First-principles data

tantalum carbide (TaC) (Fm$\bar{3}$m, No. 225), Cd$_{Ta}$, element-rich limits at μ$_{i}$ = μ$_{i}$(pure element) or where a vacancy formation energy reaches zero, other compounds neglected by optB86b-vdW on r2SCAN geometries (remark: not checked against measurements) => solution energy of Cd under Ta-rich conditions, relative to bulk Cd 4.51 eV, solution energy of Cd under C-rich conditions, relative to bulk Cd 3.92 eV
an extra Co atom in amorphous Na2Si2O5, charge +2, Fermi level at mid-gap, mean over cells' lowest sites by HSE06 on r2SCAN geometries (remark: not checked against measurements; a learned potential made the glass) => solution energy relative to an isolated Co atom -3.57 eV
intermetallic ScAl (Pm$\bar{3}$m, No. 221), Ar$_{i}$, ground-state site, Ar next to 2 Al and 4 Sc, Al displaced from lattice positions, reference Ar(g) by DFT-r2SCAN (remark: not checked against measurements) => E$_{sol}$ (no ZPE) 7.50 eV, ZPE-corrected solution energy 7.54 eV
cobalt silicide (CoSi$_{2}$) (Fm$\bar{3}$m, No. 225), Os$_{i}$ by optB86b-vdW on r2SCAN geometries (remark: not checked against measurements) => Os defect formation energy (reference: elemental bulk Os) 0.52 eV
intermetallic Ni$_{3}$Al (Pm$\bar{3}$m, No. 221), Br$_{i}$, preferred site, Br with 6 neighboring Ni, host Ni displaced from regular lattice positions, Br referenced to gas-phase Br$_{2}$ by r2SCAN+rVV10 on rescaled r2SCAN geometries (remark: not checked against measurements; run without spin, though r2SCAN would give the crystal moments; the small cell strains the interstitial, raising its energy) => E$_{sol}$ (no ZPE) 5.70 eV, energy of dissolution (r2SCAN ZPVE included) 5.74 eV
vanadium aluminum carbide (V$_{2}$AlC) (P6$_{3}$/mmc, No. 194), one Cl atom captured by the C monovacancy, Cl coordinated by 6 V, vacancy formation energy included, Cl from HCl releasing H$_{2}$, removed C referenced to elemental C by RPBE on rescaled r2SCAN geometries (remark: not checked against measurements) => E$_{sol}$ (no ZPE) 4.96 eV, energy of dissolution (r2SCAN ZPVE included) 4.99 eV
titanium carbide (TiC) (Fm$\bar{3}$m, No. 225), one F atom captured by the Ti monovacancy, F in a Ti vacancy surrounded by 5 Ti and 2 C, C host atoms displaced from ideal sites, vacancy creation included, F supplied by HF decomposition to H$_{2}$, removed Ti to pure Ti by DFT-r2SCAN (remark: not checked against measurements) => E$_{sol}$ (no ZPE) 4.51 eV, ZPE-corrected solution energy 4.46 eV
Ni3Si (Pm-3m), interstitial S, most stable site, S next to 6 Ni and 2 Si, S taken from H2S with release of H2 by PBEsol on rescaled r2SCAN geometries (remark: not checked against measurements; the small cell strains the interstitial, raising its energy) => E$_{sol}$ (no ZPE) 4.09 eV, energy of dissolution (r2SCAN ZPVE included) 4.02 eV
tantalum nitride (Ta$_{2}$N) (P$\bar{3}$1m, No. 162), Cr$_{Ta}$ by RPBE on r2SCAN geometries (remark: not checked against measurements) => Cr impurity formation energy, referenced to bulk Cr and bulk Ta 1.32 eV
an extra Zn atom in amorphous ZrSiO4, charge 0, mean over cells' lowest sites by HSE06 on r2SCAN geometries (remark: not checked against measurements; a learned potential made the glass) => solution energy relative to an isolated Zn atom 0.41 eV
Hf (P6$_{3}$/mmc, No. 194), Cl$_{i}$, ground-state site, Cl–Hf coordination number 6, chlorine uptake from HCl with H$_{2}$ evolution by r2SCAN+rVV10 on rescaled r2SCAN geometries (remark: not checked against measurements) => E$_{sol}$ (no ZPE) 0.01 eV, energy of dissolution (r2SCAN ZPVE included) 0.03 eV
intermetallic OsAl (Pm$\bar{3}$m, No. 221), Ru$_{Os}$, element-rich limits at μ$_{i}$ = μ$_{i}$(pure element) or where a vacancy formation energy reaches zero, other compounds neglected by DFT-r2SCAN (remark: not checked against measurements) => solution energy of Ru under Os-rich conditions, relative to bulk Ru -0.53 eV, solution energy of Ru under Al-rich conditions, relative to bulk Ru -1.41 eV